compound; case; theory; remark; result
reconstructed clean m-HfO2(001) surface, subsequently with S substituted for O at 2.8 nm⁻²; recoil ejection of HfS from the surface, kick along the outward normal to the group HfS as a whole with ligands that it shared with its neighbours, which has 4 Hf-O, 1 Hf-S and 1 S-Hf bonds to the surface and whose Hf lies 1.16 Å below the highest atom, 1.06 nm² cell at 0 K, one trajectory after a recoil of 18.43 eV, the departing fragment being the kicked atoms with any ligands that hung on them, less any that have broken away; r²SCAN molecular dynamics; -; "magnetic moment within the departing fragment's atomic spheres (at 128.03 fs) 0.00 μB; magnetic moment within the departing fragment's atomic spheres (at 161.03 fs) 0.00 μB; magnetic moment within the departing fragment's atomic spheres (at 201.88 fs) 0.00 μB; magnetic moment within the departing fragment's atomic spheres (at 247.37 fs) 0.00 μB"
monolayer of MoS2, then modified (S replaced by 2 O: 5.7 per nm²); recoil ejection of SO2 from the surface, kick along the outward normal to the group SO2 as a whole, which has 2 S-O bonds to the surface and whose S lies 0.71 Å below the highest atom, 1.40 nm² cell at 0 K, one trajectory after a recoil of 1.678 eV, the departing fragment being the kicked atoms with any ligands that hung on them, less any that have broken away; r²SCAN molecular dynamics; may be off, as the trajectory didn't conserve energy well; "magnetic moment within the departing fragment's atomic spheres (at 35.04 fs) 0.00 μB; magnetic moment within the departing fragment's atomic spheres (at 248.04 fs) 0.00 μB; magnetic moment within the departing fragment's atomic spheres (at 305.03 fs) 0.00 μB; magnetic moment within the departing fragment's atomic spheres (at 368.03 fs) 0.00 μB; magnetic moment within the departing fragment's atomic spheres (at 437.03 fs) 0.00 μB; magnetic moment within the departing fragment's atomic spheres (at 512.03 fs) 0.00 μB"